Calculated properties

rev-vdW-DF2 run on Au2RhSr8 (110) (space group C2/m), 7.6 Å film finished: work function = 2.80 eV
vdW-DF-cx run on Ag7Pt3 (110) (space group Pmm2), 6.9 Å film finished: work function = 4.90 eV
BLYP run on Ti2TaNbC3 (space group R3m), (11-20) surface, 7.7 Å film finished: work function = 2.91 eV
LDA run on Cu4NiIr (101) (space group P4/mmm), 10.1 Å film finished: work function = 5.08 eV
PBEsol run on Zn4Au3Mg (010) (space group C2/m), 5.5 Å film finished: work function = 4.37 eV
HSE06 run on RuV3 (110) (space group Fm-3m), 4.2 Å film finished: work function = 4.54 eV
vdW-DF2 run on Cu8P (100) (space group I4/mmm), 3.8 Å film finished: work function = 4.34 eV
HSE06 run on AlGaBa (100) (space group P4/nmm), 11.1 Å film (remark: doubtful) finished: work function = 2.67 eV
WC run on Ca3PdCu, (010) film, about 8 Å thick (on the ordered crystal's own axes), with La for the outermost Ca finished: work function = 1.91 eV
PBEsol run on SnRhSr (100) (space group P4/nmm), 13.4 Å film finished: work function = 3.18 eV
HISS run on WSi2C3, (010)-oriented slab, about 14 Å thick (on the ordered crystal's own axes), with Ge for the outermost C finished: work function = 4.60 eV
vdW-DF3-opt2 run on YGeS (100) (space group I4/mmm), 7.5 Å film finished: work function = 4.88 eV
vdW-DF3-opt1 run on AlIrZrMg (110) (space group F-43m), 9.0 Å film finished: work function = 3.79 eV
LDA run on TiTa (space group P4/nmm), (100) surface, 8.2 Å film finished: work function = 3.81 eV
r²SCAN run on Ag4Al (space group I4/m), (110) surface, 9.0 Å film (remark: doubtful) finished: work function = 4.01 eV
HSEsol run on Ru2WTi3, (110)-oriented slab, about 9 Å thick (remark: doubtful: this k-mesh is coarse for a metal) finished: work function = 4.72 eV
r2SCAN+SOC run on Ti2Zr3Mg (110) (space group P4/mmm), 6.4 Å film finished: work function = 3.67 eV
PBEsol run on Sn2Ti6O (0001) (space group P-3m1), 14.2 Å film finished: work function = 4.38 eV
r²SCAN run on W5V4 (110) (space group I4/mmm), 13.0 Å film finished: work function = 4.89 eV
PBEsol run on SnAgNi2 (100) (space group Ama2), 4.4 Å film finished: work function = 4.60 eV
PBEsol run on Mo2SSe2Te, Br substituting for S in a sheet, 25% Br (remark: doubtful) finished: work function = 3.62 eV
r2SCAN+rVV10 run on Mn2AlSi (space group P4/mmm), (110) surface, 4.1 Å film finished: work function = 4.62 eV
PBEsol run on InCuAg2Se4 (100) (space group I-42m), 14.2 Å film finished: work function = 5.42 eV
PBEsol+SOC run on Co3Si (100) (space group Pmmn), 4.0 Å film finished: work function = 5.01 eV